{"formula": "a Si vacancy near the interface of Si2N2O on Si(001)", "case": "3.5 Å into the Si from interface 1", "xc": "r2SCAN", "remark": "one site in one model; shallow levels aren't counted; a nearby site is lower; a lower state of another sort isn't counted; a broken-symmetry spin state", "stable charge state at the Si VBM [e]": 0.00, "defect charge state with the Fermi level at the Si conduction band edge [e]": -1}
{"formula": "aminated monoclinic HfO2(001), with 3.8 bridging NH2 and 3.8 bridging OH per nm², then modified (added HCl: 5.7 per nm²)", "case": "recoil ejection of NH4 from the surface, outward-normal kick to the whole NH4, not covalently bound, N 0.54 Å below the topmost atom, 1.06 nm² surface cell at 0 K", "xc": "r2SCAN", "remark": "not checked against measurements; it's an ion on the surface but leaves neutral, so this includes moving an electron", "neutral NH4 removal energy at frozen geometry [eV]": 5.59}